First-principles data

| Crystal | System | Method | Remark | Isotropic ²⁹Si hyperfine coupling a [MHz] | Axial ²⁹Si hyperfine coupling b (A∥ = a + 2b) [MHz] |
|---|---|---|---|---|---|
| diamond cubic silicon | point defect Mn_{Si}, charge -1, spin 2, about Cs symmetry, nucleus: Si with 4 Si at 2.32 to 2.36 Å, 3.92 Å from the atom with the most spin, mean of 2 alike | HSE06 | may be spin-contaminated; the isotropic part lacks core polarization | -4.95 | -0.57 |